Calculated properties

r²SCAN run on Pt4GaAl in No. 63 finished: Al quadrupolar coupling constant CQ (absolute value) = 12.0 MHz, highest-frequency Al NQR line = 3.40 MHz
r2SCAN+rVV10 run on LaTbNBr3 in No. 12 finished: N quadrupolar coupling constant CQ (absolute value) = 0.772 MHz, highest-frequency N NQR line = 0.608 MHz
r²SCAN run on La2Cu2O2TeS in No. 99 finished: S quadrupolar coupling constant CQ (absolute value) = 6.06 MHz, highest-frequency S NQR line = 3.03 MHz
r2SCAN+U run on SrCaMnTiO6 in No. 28 finished: Ca quadrupolar coupling constant CQ (absolute value) = 1.64 MHz, highest-frequency Ca NQR line = 0.347 MHz, manganese electric field gradient (Vzz) = -4.45 ×10²¹ V/m², Mn quadrupolar asymmetry parameter ηQ = 0.04, Mn quadrupolar coupling constant CQ (absolute value) = 35.5 MHz, highest-frequency Mn NQR line = 10.6 MHz
r²SCAN run on Sr2MgPd3Ge4 in No. 115 finished: Mg quadrupolar coupling constant CQ (absolute value) = 0.579 MHz, highest-frequency Mg NQR line = 0.174 MHz
r²SCAN run on TaNb2Sb in No. 131 finished: Nb quadrupolar coupling constant CQ (absolute value) = 9.12 MHz, highest-frequency Nb NQR line = 1.50 MHz, antimony electric field gradient (Vzz) = -1.75 ×10²¹ V/m², Sb quadrupolar asymmetry parameter ηQ = 0.74, Sb quadrupolar coupling constant CQ (absolute value) = 23.0 MHz, highest-frequency Sb NQR line = 6.35 MHz
r²SCAN run on ZrV2Pd9 in No. 166 finished: V quadrupolar coupling constant CQ (absolute value) = 0.160 MHz, highest-frequency V NQR line = 0.034 MHz
r²SCAN run on Cs2LiCrH6 in P-3m1 finished: Li quadrupolar coupling constant CQ (absolute value) = 0.143 MHz, highest-frequency Li NQR line = 0.072 MHz, chromium electric field gradient (Vzz) = -0.82 ×10²¹ V/m², Cr quadrupolar asymmetry parameter ηQ = 0.00, Cr quadrupolar coupling constant CQ (absolute value) = 2.97 MHz, highest-frequency Cr NQR line = 1.49 MHz
r²SCAN run on Zr4CoGe in P4/mcc finished: Co quadrupolar coupling constant CQ (absolute value) = 24.7 MHz, highest-frequency Co NQR line = 5.30 MHz, germanium electric field gradient (Vzz) = 13.5 ×10²¹ V/m², Ge quadrupolar asymmetry parameter ηQ = 0.00, Ge quadrupolar coupling constant CQ (absolute value) = 64.1 MHz, highest-frequency Ge NQR line = 10.7 MHz
r2SCAN+rVV10 run on C6H3ClF5N in No. 2 finished: Cl quadrupolar coupling constant CQ (absolute value) = 3.61 MHz, highest-frequency Cl NQR line = 2.08 MHz
r²SCAN run on Rb2Mg(TeO3)2 in No. 166 finished: O quadrupolar coupling constant CQ (absolute value) = 6.33 MHz, highest-frequency O NQR line = 1.90 MHz
r²SCAN run on LiSbSiO5 in C2/c finished: Sb quadrupolar coupling constant CQ (absolute value) = 85.6 MHz, highest-frequency Sb NQR line = 23.4 MHz, silicon electric field gradient (Vzz) = 1.07 ×10²¹ V/m², Si quadrupolar asymmetry parameter ηQ = 0.94